At the r²SCAN with semicore states level, a Ga atom (bonded to 4 O at 1.83 to 1.95 Å) in a-Ga2O3 (defect-free, quenched sample 5) (remark: such values missed their lab check; a learned potential made the glass) shows a quadrupole coupling C_Q of ⁷¹Ga of 21.2 MHz. At the HSE06 on r²SCAN geometries level, a Ga atom (bonded to 4 O; 3.54 Å from the defect) at an O vacancy (charge +2; the missing O was bonded to 2 Ga and 1 Zn; nearest metals Ga at 2.0 Å, Zn at 2.1 Å, Zn at 2.7 Å, Ga at 3.2 Å and Ga at 3.2 Å) in a-In–Ga–Zn–O with cation ratio In:Ga:Zn = 2:3:1 (remark: such values missed their lab check; a learned potential made the glass; includes a lasting rearrangement of the glass) shows a quadrupole coupling C_Q of ⁷¹Ga of 19.9 MHz. According to LAK on r²SCAN geometries, a Ga atom (bonded to 4 O; 3.20 Å from the defect) at interstitial H (charge +1; as a hydroxyl; nearest metals Ga at 2.4 Å, Zn at 2.6 Å, Ga at 3.2 Å, Zn at 3.4 Å and Zn at 3.6 Å) in amorphous Ga-Zn oxide (Ga:Zn = 1:1) (remark: such values missed their lab check; a learned potential made the glass; includes a lasting rearrangement of the glass; the sign means little, as η is near 1) has a quadrupole coupling C_Q of ⁷¹Ga of -9.2 MHz. According to r²SCAN with semicore states, a Ga atom (bonded to 4 O at 1.85 to 1.89 Å) in a-In–Ga–Zn–O with cation ratio In:Ga:Zn = 1:4:1 (defect-free, quenched sample 3) (remark: such values missed their lab check; a learned potential made the glass) has a quadrupole coupling C_Q of ⁷¹Ga of 18.6 MHz. According to LAK on r²SCAN geometries, a Ga atom (bonded to 4 O; 3.84 Å from the defect) at an O vacancy (charge +2; the missing O was bonded to 3 Ga; nearest metals Ga at 1.8 Å, Ga at 2.3 Å, Ga at 2.4 Å, Ga at 2.5 Å and In at 3.5 Å) in amorphous In-Ga-O with In:Ga = 1:5 (remark: such values missed their lab check; a learned potential made the glass) has a quadrupole coupling C_Q of ⁷¹Ga of -16.6 MHz. According to LAK on r²SCAN geometries, a Ga atom (bonded to 4 O; to 5 O without the defect; 2.41 Å from the defect) at an O vacancy (charge +2; the missing O was bonded to 3 Ga; nearest metals Ga at 2.2 Å, Ga at 2.4 Å, Ga at 2.5 Å, Ga at 2.5 Å and Ga at 2.8 Å) in amorphous Ga-Zn oxide (Ga:Zn = 5:1) (remark: such values missed their lab check; a learned potential made the glass; includes a lasting rearrangement of the glass) has a quadrupole coupling C_Q of ⁷¹Ga of 12.1 MHz. According to HSE06 on r²SCAN geometries, a Ga atom (bonded to 4 O; 3.67 Å from the defect) at interstitial H (charge +1; as a hydroxyl; nearest metals In at 2.5 Å, Zn at 2.5 Å, Zn at 2.5 Å, Ga at 2.8 Å and Zn at 3.1 Å) in a-InGaZnO4 (remark: such values missed their lab check; a learned potential made the glass) has a quadrupole coupling C_Q of ⁷¹Ga of 27.0 MHz. According to HSE06 on r²SCAN geometries, a Ga atom (bonded to 4 O; 3.58 Å from the defect) at interstitial H (charge -1; as H on metal; nearest metals Zn at 1.6 Å, Zn at 1.7 Å, Ga at 2.7 Å, Zn at 3.0 Å and Ga at 3.5 Å) in amorphous Ga-Zn oxide (Ga:Zn = 1:2) (remark: such values missed their lab check; a learned potential made the glass; usually not the lowest form at this charge; includes a lasting rearrangement of the glass) has a quadrupole coupling C_Q of ⁷¹Ga of -4.3 MHz. According to r²SCAN with semicore states, a Ga atom (bonded to 5 O at 1.89 to 2.08 Å) in a-In–Ga–Zn–O with cation ratio In:Ga:Zn = 3:1:1 (defect-free, quenched sample 7) (remark: such values missed their lab check; a learned potential made the glass) has a quadrupole coupling C_Q of ⁷¹Ga of 9.2 MHz. At the HSE06 on r²SCAN geometries level, a Ga atom (bonded to 4 O; 3.09 Å from the defect) at an O vacancy (charge +2; the missing O was bonded to 3 Ga; nearest metals Ga at 2.3 Å, Ga at 2.4 Å, Ga at 2.7 Å, Zn at 2.9 Å and Ga at 3.1 Å) in amorphous Ga-Zn-O with Ga:Zn = 2:1 (remark: such values missed their lab check; a learned potential made the glass; includes a lasting rearrangement of the glass) shows a quadrupole coupling C_Q of ⁷¹Ga of 15.4 MHz. At the LAK on r²SCAN geometries level, a Ga atom (bonded to 4 O at 1.83 to 1.88 Å) (the lower in coupling of 2 such) in a-In–Ga–Zn–O with cation ratio In:Ga:Zn = 1:1:4 (defect-free, quenched sample 5) (remark: such values missed their lab check; a learned potential made the glass) shows a quadrupole coupling C_Q of ⁷¹Ga of 12.2 MHz. At the LAK on r²SCAN geometries level, a Ga atom (bonded to 5 O at 1.86 to 2.05 Å) in a-In–Ga–Zn–O with cation ratio In:Ga:Zn = 3:2:1 (defect-free, quenched sample 7) (remark: such values missed their lab check; a learned potential made the glass; the sign means little, as η is near 1) shows a quadrupole coupling C_Q of ⁷¹Ga of -13.5 MHz. At the DFT (r2SCAN) level, a Ga atom (bonded to 4 O; 3.16 Å from the defect) at an O vacancy (charge 0; the missing O was bonded to 2 In, 1 Ga and 1 Zn; nearest metals In at 1.7 Å, In at 1.9 Å, Zn at 2.6 Å, Ga at 3.2 Å and Ga at 3.3 Å) in amorphous In-Ga-Zn oxide (In:Ga:Zn = 5:1:3) (remark: such values missed their lab check; a learned potential made the glass) shows a quadrupole coupling C_Q of ⁷¹Ga of 14.8 MHz and a field-gradient asymmetry η of 0.82. According to HSE06 on r²SCAN geometries, a Ga atom (with a share of the trapped electrons; neighbours O at 1.87, 1.97 and 1.99 Å; nearest metal Ga at 2.67 Å; 1.71 Å from the defect) at an O vacancy (charge 0; the missing O was bonded to 3 Ga; nearest metals Ga at 1.6 Å, Ga at 1.7 Å, Ga at 2.3 Å, Ga at 2.9 Å and Ga at 3.1 Å) in amorphous In-Ga-O with In:Ga = 1:2 (remark: such values missed their lab check; a learned potential made the glass) has a quadrupole coupling C_Q of ⁷¹Ga of -27.7 MHz and a field-gradient asymmetry η of 0.48. At the DFT (r2SCAN) level, a Ga atom (bonded to 5 O; 3.29 Å from the defect) at interstitial H (charge -1; as H on metal; nearest metals In at 1.9 Å, Ga at 1.9 Å, Zn at 2.0 Å, Ga at 3.1 Å and Ga at 3.3 Å) in amorphous In-Ga-Zn oxide (In:Ga:Zn = 1:3:2) (remark: such values missed their lab check; a learned potential made the glass; usually not the lowest form at this charge) shows a quadrupole coupling C_Q of ⁷¹Ga of 20.6 MHz and a field-gradient asymmetry η of 0.75. According to LAK on r²SCAN geometries, a Ga atom (with a share of the trapped electrons; neighbours O at 1.85, 1.87 and 1.89 Å; nearest metal In at 2.79 Å; 1.69 Å from the defect) at an O vacancy (charge 0; the missing O was bonded to 2 In and 1 Ga; nearest metals In at 1.6 Å, Ga at 1.7 Å, In at 2.6 Å, In at 3.3 Å and In at 3.6 Å) in amorphous In-Ga-O with In:Ga = 2:1 (remark: such values missed their lab check; a learned potential made the glass; the sign means little, as η is near 1) has a quadrupole coupling C_Q of ⁷¹Ga of 10.3 MHz and a field-gradient asymmetry η of 0.98. At the LAK on r²SCAN geometries level, a Ga atom (bonded to 4 O at 1.82 to 1.89 Å) (the higher in coupling of 2 such) in a-In–Ga–Zn–O with cation ratio In:Ga:Zn = 1:3:6 (defect-free, quenched sample 7) (remark: such values missed their lab check; a learned potential made the glass) shows a quadrupole coupling C_Q of ⁷¹Ga of 17.0 MHz. According to DFT (r2SCAN), a Ga atom (bonded to 5 O; 2.79 Å from the defect) at interstitial H (charge -1; as a hydroxyl; nearest metals Ga at 2.5 Å, Ga at 2.5 Å, Ga at 2.8 Å, In at 2.8 Å and In at 3.0 Å) in a-In–Ga–Zn–O with cation ratio In:Ga:Zn = 1:2:1 (remark: such values missed their lab check; a learned potential made the glass; it may ionize in a larger cell; metals trap two of the electrons, and in HSE06 such forms are almost never as stable as charge +1; includes a lasting rearrangement of the glass; the sign means little, as η is near 1) has a quadrupole coupling C_Q of ⁷¹Ga of -36.7 MHz and a field-gradient asymmetry η of 0.99. According to DFT (r2SCAN), a Ga atom (bonded to 4 O; 3.93 Å from the defect) at an O vacancy (charge 0; the missing O was bonded to 3 In and 1 Ga; nearest metals Ga at 1.6 Å, In at 2.1 Å, In at 2.6 Å, In at 2.6 Å and Ga at 3.6 Å) in amorphous In-Ga-O with In:Ga = 1:1 (remark: such values missed their lab check; a learned potential made the glass) has a quadrupole coupling C_Q of ⁷¹Ga of 20.1 MHz and a field-gradient asymmetry η of 0.21.